First-principles data

Task: estimate the r2SCAN ΔSCF on r2SCAN+rVV10 geometries result for a surface Ru atom (bonded to 9 Ru, and to Cl of the adsorbate; level with the adsorbate-free surface's top heavy atom; one of 4 alike) beside the adsorbed product of the step WCl5 → WCl4* + Cl* on adsorbate-free Ru(0001) (coverage 0.99 per nm²) (remark: its lab check passed, but had no case like this; the product may have lower forms).
Answer: binding energy of the Ru 3d5/2 photoemission line (zero at the Fermi level, calibrated using one measured line) 279.72 eV, Ru 3d5/2 relative binding energy (substrate line set to zero) -0.28 eV, initial-state term of ΔEB(Ru 3d5/2) relative to the substrate line -0.23 eV and Ru 3d5/2 final-state shift vs. the substrate line -0.05 eV